Simulation summary

hexagonal Al3Y in P6_3/mmc, (V(Y)–Cl(i)) defect complex by r2SCAN + defect scattering theory (remark: not checked against measurements; another form may be the real one) => residual resistivity in the dilute limit (averaged over directions) 54.3 μΩ cm per at.%, residual resistivity in the dilute limit (along a) 72.3 μΩ cm per at.%, residual resistivity in the dilute limit (along c) 18.4 μΩ cm per at.%
Zr4Al3 in P6/mmm, interstitial O next to a vacancy of Zr, vacancy on the 2d Zr site by RPBE + defect scattering theory (remark: not checked against measurements; only metastable, as the same atoms are lower as a pair) => residual resistivity in the dilute limit (averaged over directions) 49.2 μΩ cm per at.%
tetragonal tantalum trialuminide in I4/mmm, (V(Al)–N(i)) defect complex, Al vacancy on the 4d site, D0_22 structure by PBEsol + defect scattering theory (remark: not checked against measurements; only the initial slope, as a whole at.% may add far less; spin-orbit coupling would change it) => residual resistivity in the dilute limit (averaged over directions) 212 μΩ cm per at.%
Ni2Al3 in P-3m1, interstitial N next to a vacancy of Al, vacancy on the 2d Al site by r2SCAN + defect scattering theory (remark: not checked against measurements; only metastable, as the same atoms are lower as a pair) => residual resistivity in the dilute limit (averaged over directions) 38.3 μΩ cm per at.%, residual resistivity in the dilute limit (along a) 30.1 μΩ cm per at.%, residual resistivity in the dilute limit (along c) 54.6 μΩ cm per at.%
NiSi2 in Fm-3m, added Pt atom, having taken the site of one Ni, which it pushed off by LAK + defect scattering theory (remark: not checked against measurements; the real crystal may never be dilute in its defects; less reliable, as a host atom has left its site) => residual resistivity in the dilute limit 16.8 μΩ cm per at.%
cubic Al3Lu in Pm-3m, (V(Al)–N(i)) defect complex by r2SCAN + defect scattering theory (remark: not checked against measurements) => residual resistivity in the dilute limit 19.8 μΩ cm per at.%
hexagonal Al5W in P6_322, (V(Al)–O(i)) defect complex, vacancy on the 2b Al site, in a hole beside the vacant site by r2SCAN + defect scattering theory (remark: not checked against measurements; only the initial slope, as a whole at.% may add far less) => residual resistivity in the dilute limit (averaged over directions) 27.8 μΩ cm per at.%, residual resistivity in the dilute limit (along a) 26.0 μΩ cm per at.%, residual resistivity in the dilute limit (along c) 31.4 μΩ cm per at.%
trigonal Al3Cu2 in P-3m1, point defect C(i), displacing one Cu atom from its lattice site by LAK + defect scattering theory (remark: not checked against measurements; less reliable, as a host atom has left its site) => residual resistivity in the dilute limit (averaged over directions) 39.1 μΩ cm per at.%
monoclinic AlCu in C2/m, N at a vacancy of Cu near Cu on Al's site, on one Al 2d site, cell angle β = 125° by PBEsol + defect scattering theory (remark: not checked against measurements; probably only metastable against splitting into two defects) => residual resistivity in the dilute limit (averaged over directions) 25.1 μΩ cm per at.%
hexagonal Al3Ir in P6_3/mmc, rearranged defect originating from N_Al, originally at the Al site of Wyckoff position 2b by LAK + defect scattering theory (remark: not checked against measurements; the lattice has imaginary phonons in one or more functionals; may not be converged with the cell's size; a host atom left its site as it relaxed; may depend on the cell's size) => residual resistivity in the dilute limit (averaged over directions) 114 μΩ cm per at.%
hexagonal niobium disilicide in P6_222, (V(Si)–C(i)) defect complex by LAK + defect scattering theory (remark: not checked against measurements) => residual resistivity in the dilute limit (averaged over directions) 44.5 μΩ cm per at.%
tetragonal zirconium trialuminide in I4/mmm, (V(Al)–N(i)) defect complex, V_Al on 4c in the D0_23 phase by PBEsol + defect scattering theory (remark: not checked against measurements) => residual resistivity in the dilute limit (averaged over directions) 26.2 μΩ cm per at.%
tetragonal titanium trialuminide in I4/mmm, (V(Ti)–O(i)) defect complex, tetragonal D0_22-ordered, space group I4/mmm (No. 139) by r2SCAN + defect scattering theory (remark: not checked against measurements) => residual resistivity in the dilute limit (averaged over directions) 39.5 μΩ cm per at.%, residual resistivity in the dilute limit (along a) 36.0 μΩ cm per at.%, residual resistivity in the dilute limit (along c) 46.6 μΩ cm per at.%
cubic ruthenium monosilicide in Pm-3m, (V(Si)–O(i)) defect complex by PBEsol + defect scattering theory (remark: not checked against measurements) => residual resistivity in the dilute limit 42.7 μΩ cm per at.%
LuSi in Cmcm, interstitial N next to a vacancy of Lu, in a hole beside the vacant site by PBEsol + defect scattering theory (remark: not checked against measurements; probably only metastable against splitting into two defects) => residual resistivity in the dilute limit (averaged over directions) 64.0 μΩ cm per at.%
orthorhombic Al6Re in Cmcm, (V(Al)–C(i)) defect complex, Al vacancy, Wyckoff position 8f by LAK + defect scattering theory (remark: not checked against measurements; only the initial slope, as a whole at.% may add far less) => residual resistivity in the dilute limit (averaged over directions) 114 μΩ cm per at.%
Ag in Fm-3m, interstitial C next to a vacancy of Ag by r2SCAN + defect scattering theory => residual resistivity in the dilute limit 10.4 μΩ cm per at.%
orthorhombic AlHf in Cmcm, C at a vacancy of Al near Al on Hf's site by PBEsol + defect scattering theory (remark: not checked against measurements; another form has nearly the same energy) => residual resistivity in the dilute limit (averaged over directions) 58.6 μΩ cm per at.%
cubic cobalt disilicide in Fm-3m, Pt on Co's site near Co on Si's site by r2SCAN + defect scattering theory (remark: not checked against measurements) => residual resistivity in the dilute limit 22.2 μΩ cm per at.%
orthorhombic rhodium silicide in Pnma, single additional Cl atom, on a Si site, having kicked out the Si atom by RPBE + defect scattering theory (remark: not checked against measurements; only the initial slope, as a whole at.% may add far less; less reliable, as a host atom has left its site; may depend on the cell's size) => residual resistivity in the dilute limit (averaged over directions) 254 μΩ cm per at.%
Al2Ti in Cmmm, interstitial O next to a vacancy of Al, vacancy on the 2b Al site, with the a axis shorter than b by RPBE + defect scattering theory (remark: not checked against measurements) => residual resistivity in the dilute limit (averaged over directions) 33.2 μΩ cm per at.%
cubic Al3Li in Pm-3m, (V(Li)–C(i)) defect complex by LAK + defect scattering theory (remark: not checked against measurements; probably only metastable against splitting into two defects) => residual resistivity in the dilute limit 11.3 μΩ cm per at.%